Computed values

* bare In<sub>0.5</sub>Ga<sub>0.5</sub>As (110) substrate, surface As atom (bonded to 2 Ga and In, and to F of the adsorbate; 0.6 Å below the adsorbate-free surface's top heavy atom) beside reacted XeF2 (split into Xe (with no bond to the surface), F (on Ga) and F (on As)), adsorbed at a surface density of 0.69 × 10¹⁴ per cm²: r2SCAN+rVV10 (remark: the alloy is an ordered stand-in; other products may be lower) smallest bond length d(As–Ga) 2.48 Å, maximum As–Ga bond length 2.58 Å, bonded As–In distance 2.65 Å, distance from surface As to the bonded F atom of the adsorbate 1.78 Å